Computed values

compound & system & theory & remark & mean phonon-defect scattering rate (2 THz) [ns⁻¹] & mean phonon-defect scattering rate (3 THz) [ns⁻¹] & mean phonon-defect scattering rate (4 THz) [ns⁻¹] & mean phonon-defect scattering rate (6 THz) [ns⁻¹] & mean phonon-defect scattering rate (8 THz) [ns⁻¹] & mean phonon-defect scattering rate (12 THz) [ns⁻¹] \\
\hline
zinc-blende silicon carbide & Fe on the C site, neutral, off-site Fe, vacancy–interstitial-like, defect concentration 1×10²⁰ cm⁻³ & PBEsol (partly with r2SCAN force constants) + T-matrix and Boltzmann transport & the same calculation in r2SCAN missed its lab check; from a small supercell, whose images affect the defect strongly; rough, as a distortion around the defect is nearly unstable & 9.1 & 40 & 17 & 170 & 160 & 150 \\